Calculated properties

- α-cristobalite SiO2(101) with a single-silanol density of 4.9 nm⁻², band of the Hf-O stretch of OH bonded to Hf (mixed with the antisymmetric Hf-O stretch of O bonded to two Hf; one mode per cell) at the reacting site after the step Hf-O-H* + HfCl4 → Hf-O-HfCl3* + HCl (earlier: HfCl4 binds at O-H and loses Cl as HCl, then H2O replaces the grafted group's Cl with OH, releasing HCl (three times)), 1.6 nm² cell: r2SCAN+rVV10 (remark: the product may have lower forms; less sure, as it couples to atoms that were held) portion of the band attributable to the stated motion 54 %